Calculated properties

Br6 Na3 Y1 in P2₁/c, No. 14
functional: r2SCAN+rVV10 shifted to the HSE06 gap
refractive index extrapolated to infinite wavelength: 1.78
ε_inf: 3.18
index of refraction n for 589 nm light: 1.82
birefringence in the long-wavelength limit: 0.008
refractive-index anisotropy at 589 nm: 0.010
Abbe value: 31